## Cu<sub>2</sub>O(100) with 5.6 bridging OH/nm² (model of native copper oxide), reaction O-H* + HfCl4 → O-HfCl3* + HCl at a full inhibitor layer of bis(dimethylamino)dimethylsilane (bound by SiMe2(NMe2)2 + H* → SiC4H12N* + C2H7N; 1.4 per nm²), 1.43 nm² cell, gas at 10 Pa
transition-state theory on r2SCAN+rVV10 results
remark: not checked against measurements; with estimated vibrations
log10 of the site-normalised net rate (s⁻¹) at 150 °C, parallel reactions not considered: -0.6
log10 of the site-normalised net rate (s⁻¹) at 250 °C, parallel reactions not considered: 2.0
log10 of the site-normalised net rate (s⁻¹) at 350 °C, parallel reactions not considered: 3.6

## bare W(110) slab, reaction TaCl5 → TaCl4* + Cl* at a full inhibitor layer of aniline (bound by aniline → C6H6N* + ½ H2; 2.0 per nm²), 1.48 nm² cell, gas at 10 Pa
transition-state theory on optB88-vdW//r2SCAN+rVV10 results
remark: not checked against measurements; the inhibitors move aside, over an unknown barrier; with estimated vibrations
log10 of the site-normalised net rate (s⁻¹) at 250 °C, parallel reactions not considered: 4.1
log10 of the site-normalised net rate (s⁻¹) at 400 °C, parallel reactions not considered: 4.0
log10 of the site-normalised net rate (s⁻¹) at 550 °C, parallel reactions not considered: 4.0

## amorphous SiO<sub>2</sub> with 4.1 OH per 100 Å² of surface, reaction O-H* + Hf(OtBu)4 → O-Hf(OtBu)3* + tBuOH (Hf(OtBu)4 = tetrakis(tert-butoxo)hafnium) at a full inhibitor layer of (dimethylamino)trimethylsilane (bound by SiMe3(NMe2) + H* → SiC3H9* + C2H7N; 2.8 per nm²), less one molecule per cell,, 1.45 nm² cell, gas at 10 Pa
transition-state theory on rev-vdW-DF2//r2SCAN+rVV10 results
remark: not checked against measurements; one patch of a glass that a learned potential made; the slab has a lower form; with estimated vibrations
log10 of the site-normalised net rate (s⁻¹) at 150 °C, parallel reactions not considered: -6.3
log10 of the site-normalised net rate (s⁻¹) at 250 °C, parallel reactions not considered: -6.3
log10 of the site-normalised net rate (s⁻¹) at 350 °C, parallel reactions not considered: -6.3

## amorphous InGaZnO<sub>4</sub> with 6.9 OH per 100 Å² of surface, reaction O-[C3H9Si]* + MoO2Cl2 → O-MoO2Cl* + [C3H9Si]Cl at a full inhibitor layer of (dimethylamino)trimethylsilane (bound by SiMe3(NMe2) + H* → SiC3H9* + C2H7N; 3.4 per nm²), less one molecule per cell,, 1.16 nm² cell, gas at 10 Pa
transition-state theory on rev-vdW-DF2//r2SCAN+rVV10 results
remark: not checked against measurements; an unconfirmed saddle; one patch of a glass that a learned potential made; other bonds change too; the slab has a lower form; with estimated vibrations
log10 of the site-normalised net rate (s⁻¹) at 250 °C, parallel reactions not considered: -8.0
log10 of the site-normalised net rate (s⁻¹) at 400 °C, parallel reactions not considered: -6.2
log10 of the site-normalised net rate (s⁻¹) at 550 °C, parallel reactions not considered: -5.0